First-principles data

RuSrSi₃ in #107, 99Ru Mössbauer resonance
functional: DFT (r2SCAN)
Ru isomer shift relative to Ru metal: -0.16 mm/s
e²qQ for Ru: -0.14 mm/s
principal component of the electric field gradient at the ruthenium site: -1.76 ×10²¹ V/m²
(V_xx − V_yy)/V_zz at the Ru site: 0.00